ωB97X-D3(BJ) predicts that gaseous NbCl5(NHMe2)⁻ (doublet, anion of: pentachloro(dimethylamine)niobium) has a highest Hirshfeld atomic spin density on any Cl atom of 0.06 and a Hirshfeld spin population on the dimethylamine ligand of 0.02.